At the HSE06 level, a Y atom (bonded to 5 O at 2.14 to 2.32 Å; 2.1 Å into the amorphous Y2O3 from the interface) in a stack of bilayer of a-Y2O3 on top of a-SiO2 (remark: one small model of the interface) shows a q_Y (IAO, ground state) of 1.26 e.